Simulation summary

W$_2$TiMoSe$_8$ (Pmm2) was studied in LDA, where its density of states within about 0.4 eV of the Fermi level equals 0.317 states/eV per atom.

VSi$_5$C$_6$ (P$\bar{4}$m2) was studied in PBEsol, where its density of states within about 0.4 eV of the Fermi level equals 0.202 states/eV per atom.